First-principles data

According to r2SCAN+rVV10, tetragonal Sn(100) deposited on rhombohedral GeSb2Te4(0001) (remark: this method failed a lab check: work of separation) has a work of separation (WoS) of 0.44 J/m².